We ran DFT-PBEsol on the (101) surface of Ti4VBi2 in I4/mcm (11.4 Å film) and found that its average nearest-neighbour interatomic distance is 2.586 Å, its extent of the slab's atomic coordinates along the surface normal is 10.18 Å and its minimum interatomic distance is 2.288 Å.
We ran DFT-PBEsol on the (010) TiVO₄ surface in Imm2 (7.5 Å thick) and found that its average nearest-neighbour interatomic distance is 1.819 Å, its extent of the slab's atomic coordinates along the surface normal is 6.125 Å and its minimum interatomic distance is 1.726 Å.
When the (100) BaCuGe₃ surface in I4mm (9.0 Å thick) is calculated with DFT-r2SCAN, the average nearest-neighbour interatomic distance is 2.666 Å, the extent of the slab's atomic coordinates along the surface normal is 7.002 Å and the minimum interatomic distance is 2.381 Å.
When the (110) surface of Nb4W5Mo in P4/mmm (9.0 Å film) is calculated with DFT-r2SCAN, the average nearest-neighbour interatomic distance is 2.718 Å, the extent of the slab's atomic coordinates along the surface normal is 6.841 Å and the minimum interatomic distance is 2.642 Å.
When the (001) PtAu₅Cu₆ surface in Immm (11.8 Å thick) is calculated with DFT-r2SCAN, the average nearest-neighbour interatomic distance is 2.644 Å, the extent of the slab's atomic coordinates along the surface normal is 9.994 Å and the minimum interatomic distance is 2.594 Å.
We ran DFT-r2SCAN on the (001) surface of LaPdSn in Pnma (11.9 Å film) and found that its average nearest-neighbour interatomic distance is 2.805 Å, its extent of the slab's atomic coordinates along the surface normal is 10.51 Å and its minimum interatomic distance is 2.675 Å.
We ran DFT-r2SCAN on the (100) Co₃B surface in Pnma (12.7 Å thick) and found that its average nearest-neighbour interatomic distance is 2.010 Å, its extent of the slab's atomic coordinates along the surface normal is 12.09 Å and its minimum interatomic distance is 1.916 Å.
When the (101̄0) CsVI₃ surface in P6₃/mmc (13.8 Å thick) is calculated with DFT-HSE06 (remark: not the ground state), the average nearest-neighbour interatomic distance is 3.089 Å, the extent of the slab's atomic coordinates along the surface normal is 11.73 Å and the minimum interatomic distance is 2.850 Å.
We ran DFT-r2SCAN on the (100) PtBi₂ surface in Pnnm (11.2 Å thick) and found that its average nearest-neighbour interatomic distance is 2.704 Å, its extent of the slab's atomic coordinates along the surface normal is 10.74 Å and its minimum interatomic distance is 2.654 Å.
When the (11-20) surface of RbLiRhF6 in P312 (7.9 Å film) is calculated with DFT-r2SCAN, the average nearest-neighbour interatomic distance is 1.953 Å, the extent of the slab's atomic coordinates along the surface normal is 7.293 Å and the minimum interatomic distance is 1.713 Å.
We ran DFT-r2SCAN on the (100) LaTi₂Ga₄ surface in I4/mmm (10.3 Å thick) and found that its average nearest-neighbour interatomic distance is 2.731 Å, its extent of the slab's atomic coordinates along the surface normal is 9.330 Å and its minimum interatomic distance is 2.607 Å.
We ran DFT-HSE06 on the (001) AgSbS₂ surface in P2/c (10.8 Å thick) and found that its average nearest-neighbour interatomic distance is 2.460 Å, its extent of the slab's atomic coordinates along the surface normal is 9.319 Å and its minimum interatomic distance is 2.385 Å.
When a film, in (001) orientation, of Rh₂B (about 8 Å thick, with gold in place of the outermost rhodium) is calculated with DFT-PBEsol, the average nearest-neighbour interatomic distance is 2.050 Å, the thickness between the outermost atoms is 6.509 Å and the distance from a substituted site to the nearest host atom in the film is 2.083 Å.
We ran DFT-PBEsol on the (100) ordered Ga₀.₈Al₀.₂As surface in I4̄ (9.0 Å thick) and found that its average nearest-neighbour interatomic distance is 2.506 Å, its extent of the slab's atomic coordinates along the surface normal is 7.847 Å and its minimum interatomic distance is 2.451 Å.
We ran DFT-HSE06 on the (010) surface of MgSbSe2I in C2/m (4.0 Å film) and found that its average nearest-neighbour interatomic distance is 2.612 Å, its extent of the slab's atomic coordinates along the surface normal is 3.251 Å and its minimum interatomic distance is 2.541 Å.
When the (110) Sc₅Co₄Sn surface in P4/mmm (8.7 Å thick) is calculated with DFT-PBEsol, the average nearest-neighbour interatomic distance is 2.596 Å, the extent of the slab's atomic coordinates along the surface normal is 6.708 Å and the minimum interatomic distance is 2.448 Å.
When the (001) HfPtGe surface in Pnma (7.6 Å thick) is calculated with DFT-r2SCAN, the average nearest-neighbour interatomic distance is 2.589 Å, the extent of the slab's atomic coordinates along the surface normal is 6.427 Å and the minimum interatomic distance is 2.518 Å.
When a film, in (100) orientation, of CaNiPN (slab thickness of about 7 Å, indexed in the ordered cell, Ca atoms nearest the surface replaced with Cd) is calculated with DFT-PBEsol, the average nearest-neighbour interatomic distance is 1.943 Å, the thickness between the outermost atoms is 7.561 Å and the distance from a substituted site to the nearest host atom in the film is 2.655 Å.
When the (010) MgPd₆Zn₅ surface in Cmmm (12.3 Å thick) is calculated with DFT-r2SCAN, the average nearest-neighbour interatomic distance is 2.622 Å, the extent of the slab's atomic coordinates along the surface normal is 10.37 Å and the minimum interatomic distance is 2.590 Å.
When the (010) surface of NbVO5 in P21/m (3.7 Å film) is calculated with DFT-HSE06, the average nearest-neighbour interatomic distance is 1.715 Å, the extent of the slab's atomic coordinates along the surface normal is 2.224 Å and the minimum interatomic distance is 1.570 Å.
When the (112̄0) In₃Al₂P₄Sb surface in R3m (4.1 Å thick) is calculated with DFT-HSE06, the average nearest-neighbour interatomic distance is 2.425 Å, the extent of the slab's atomic coordinates along the surface normal is 2.958 Å and the minimum interatomic distance is 2.292 Å.
We ran DFT-PBEsol on the (110) LiInF₃ surface in P1̄ (8.8 Å thick) and found that its average nearest-neighbour interatomic distance is 1.967 Å, its extent of the slab's atomic coordinates along the surface normal is 6.687 Å and its minimum interatomic distance is 1.831 Å.
We ran DFT-r2SCAN on the (11-20) surface of Co2Ag2Cu in R3m (5.3 Å film) and found that its average nearest-neighbour interatomic distance is 2.458 Å, its extent of the slab's atomic coordinates along the surface normal is 4.321 Å and its minimum interatomic distance is 2.263 Å.
We ran DFT-r2SCAN on the (001) surface of Ta2WMo8 in C2/m (13.6 Å film) and found that its average nearest-neighbour interatomic distance is 2.659 Å, its extent of the slab's atomic coordinates along the surface normal is 12.62 Å and its minimum interatomic distance is 2.501 Å.